Simulation summary

compound & system & functional & remark & free-surface segregation energy, ΔE_seg^FS, relative to substitutional solute in bulk Rh, with the solute where cleavage leaves it (negative = segregation favored) [eV] \\
\hline
Cl at the Σ5 symmetric tilt grain boundary on the (310) plane with [001] tilt axis in fcc Rh & one impurity atom per 0.91 nm² & r2SCAN & not checked against measurements & -5.29 \\